1. monoclinic Ge3Mn2O8 (#12), (111) surface: r²SCAN+U γ_surf 1.03 J/m^2
2. cubic Laves phase Co2Y, (311) surface: DFT (r2SCAN) γ_surf 1.48 J/m^2
3. rhombohedral GaIn3Se3Te (#160), (11-20) surface: DFT (r2SCAN) γ_surf 0.60 J/m^2
4. orthorhombic magnesium silicon arsenide (#33), (100) surface: DFT (r2SCAN) γ_surf 0.66 J/m^2
5. rhombohedral H2NOSr4 (#166), (01-18) surface: r²SCAN+rVV10 γ_surf 0.30 J/m^2
6. Hf8C3N2 (C2/m), (110) surface: DFT (r2SCAN) γ_surf 2.35 J/m^2
7. tetragonal Nb9Zr (#83), (312) surface: DFT (r2SCAN) γ_surf 2.38 J/m^2
8. hexagonal NiRe3 (#194), (10-10) surface, non-spin-polarized: DFT (r2SCAN) γ_surf 3.00 J/m^2
9. rhombohedral La2LiMg16 (#160), (0001) surface: DFT (r2SCAN) γ_surf 0.79 J/m^2
10. rhombohedral Al2BiIn3Sb4 (#160), (11-20) surface: r²SCAN+rVV10 γ_surf 0.55 J/m^2
11. monoclinic B2FeNi (#11), (210) surface: DFT (r2SCAN) γ_surf 1.93 J/m^2
12. Ga26O3N21 (Pm), (001) surface: DFT (r2SCAN) γ_surf 0.75 J/m^2
13. Rb2BaHf4Ge3O16 (Cm), (021) surface: DFT (r2SCAN) γ_surf 0.70 J/m^2
14. low-temperature monoclinic barium bismuthate (#14), (112) surface: DFT (r2SCAN) γ_surf 0.68 J/m^2
15. Rh3Bi2 (R-3m), (01-12) surface: DFT (r2SCAN) γ_surf 0.86 J/m^2
16. orthorhombic nitryl fluoride (#41), (120) surface: r²SCAN+rVV10 γ_surf 0.05 J/m^2